DFT results

Within r2SCAN, GeZnO2 [P3m1] (lattice parameters set to CdZnO2 values) (remark: doubtful: this method may have relaxed the cell to another structure than the given one) is found to have a hole effective mass m_h* harmonically averaged over directions of 1.490 m_0.
NbTaLi2Se6 [R3] was studied in SevenNet-0 (machine-learned potential), where its E_form equals -0.83 eV per atom.
Within PBE, Sc2AlGaO6 [R3] (+1.2% biaxial strain in the (0001) plane) is found to have a strain energy of 3.629 meV per atom and a mean in-plane normal stress in the tension-positive convention of 4.804 GPa.
Within PET-OMat-S (machine-learned potential), a two-dimensional crystal of antimony sulfide (under an in-plane biaxial strain of +0.5%) (remark: without LO-TO splitting) is found to have a highest optical phonon frequency at Γ of 275 1/cm.